At the HSE06 hybrid DFT level, orthorhombic BaYNiO4 (Pnma) (remark: the magnetic order is undecided) shows a largest atomic moment of 1.61 μB and a magnetisation of 0.13 T.

According to r²SCAN+U, monoclinic LiCuMgCrO4 (P2/m) has a volume of 9.1 Å³ per atom.

According to r²SCAN+U, orthorhombic FeInHf2O6 (Pca2_1) has a formation energy of -2.89 eV per atom.

At the r2SCAN meta-GGA level, the (211) surface plane of cubic Mn3Si (Pm-3n) shows a work function of 4.04 eV.

According to r2SCAN meta-GGA, monoclinic Mg3FeInN4 (P2/m) has a formation energy of -0.55 eV per atom.

At the r2SCAN meta-GGA level, 4H-SiC (P6_3mc) shows a shear modulus of 202 GPa and a Young's modulus of 468 GPa. Experimentally, it has a Young's modulus of 480 GPa (4H, single crystal, 298 K, p-type layer, doubly-clamped beams, resonant beam frequency). Experimentally, SiC (phase not stated) has a shear modulus of 192 GPa (ceramic, armour-grade tile, density 3.154 g/cm3, ultrasonic).

At the r2SCAN meta-GGA level, monoclinic Si2B11P (Cm) shows a bulk modulus of 185 GPa.

At the r2SCAN meta-GGA level, monoclinic LaTiAg6 (C2/m) shows a volume of 19.9 Å³ per atom.